r2SCAN+rVV10 predicts that Ti(IO₃)₄ [P-1] has a phonon free energy F_ph(50 K) of 65 meV atom⁻¹, a phonon free energy F_ph(100 K) of 63 meV atom⁻¹, a phonon free energy F_ph(200 K) of 50 meV atom⁻¹, a phonon free energy F_ph(298 K) of 31 meV atom⁻¹, a phonon free energy F_ph(600 K) of -66 meV atom⁻¹ and a phonon free energy F_ph(1000 K) of -249 meV atom⁻¹.